Computed values

RPBE//r²SCAN+rVV10 predicts that the reaction La* + N2H4(g) → La(N2H4)* at a top La atom (originally bonded to 9 F) on LaF₃ (0001) (1.33 nm² cell) (remark: not checked against measurements) has a reaction energy for uptake of the ligand of -0.46 eV.
RPBE on r²SCAN+rVV10 geometries gives one Nb atom on a substrate-free 1T-PtS₂ single layer with an isolated S vacancy in the upper atomic plane of S (remark: the same calculation in r2SCAN+rVV10 missed its lab check; a lower state that displaces an atom of the sheet isn't counted) a maximum binding energy over all sites, relative to the free atom (positive = bound) of 6.02 eV.
DFT-r2SCAN predicts that Pt on the Hf site (PtHf) in ordered Hf₀.₅Zr₀.₅O₂ (Pc, no. 7) (net spin 1 μB at charge -5 and 0 μB at charge -6) (remark: it has rearranged away from the named sites; one charge is never the lowest (negative U); an unsure charge correction; this method missed its lab check) has a trap level Et − Ev (-5/-6) of 3.39 eV and a trap depth Ec − Et (-5/-6) of 1.07 eV.
LAK on r²SCAN geometries predicts that an O atom (bonded to 1 In and 3 Zn at 1.97 to 2.15 Å) (the lower in coupling of 2 such) in a-InGaZnO₄ obtained at a quenching rate of 270 K ps⁻¹ (defect-free, quenched sample 1) (remark: such values missed their lab check; a learned potential made the glass) has a ¹⁷O C_Q of -1.30 MHz.
DFT-r2SCAN predicts that a Si dangling bond (backed by one Ge, one O and one Si) near the interface of HfO₂/SiO₂ on Si₀.₅Ge₀.₅(001) strained to Si (0.7 Å into the Si0.5Ge0.5 from interface 1, the upper (001) face of Si0.5Ge0.5 against SiO2, total charge 0, reaction: Si• + HF → Si-F + H) (remark: one path at one site in one model; the released atom ends up bonded, not free; only H's modes are counted, with one too many at the saddle; not checked against measurements) has a vibrational zero-point term in the forward activation barrier for ¹H of -0.113 eV, a ΔE_ZPE‡ (forward, D) of -0.080 eV, a zero-point shift of the backward barrier, protium of -0.002 eV, a ZPVE correction to the reverse reaction barrier with D of -0.001 eV, a reaction-energy shift from zero-point motion for ¹H of -0.112 eV and a change in reaction energy due to zero-point energy, deuterated of -0.079 eV.
ωB97M-V//ωB97X-D3(BJ) predicts that the gas-phase dissociation CH2(SiCl3)2⁻ → SiCl3CH2SiCl2 + Cl⁻ (parent molecule: bis(trichlorosilyl)methane) (remark: not checked against measurements) has a dissociation energy at 0 K of 1.91 eV.
r²SCAN+rVV10 predicts that a neutral Al atom on Si's site in H/Si(110) (1.25 nm² cell) has a mean length of the Al atom's bonds to the host (in the top atomic layer) of 2.47 Å, a mean length of the Al atom's bonds to the host (in the second atomic layer) of 2.45 Å, a mean length of the Al atom's bonds to the host (in the third atomic layer) of 2.42 Å, a mean length of the Al atom's bonds to the host (in the fourth atomic layer) of 2.42 Å, a mean length of the Al atom's bonds to the host (in the sixth atomic layer) of 2.42 Å and a mean length of the Al atom's bonds to the host (in the top atomic layer, without that site's H) of 2.39 Å.
a collision-limit estimate on ωB97M-V//PBE0-D3(BJ) gives the gas-phase reaction CrO2I2 → CrO2I + I (remark: not checked against measurements; unsure, as CCSD(T) disagrees) a maximum possible log10 k∞ at 200 °C, k∞ in s⁻¹ of 2.0, a maximum possible log10 k∞ at 300 °C, k∞ in s⁻¹ of 4.6 and a maximum possible log10 k∞ at 400 °C, k∞ in s⁻¹ of 6.5.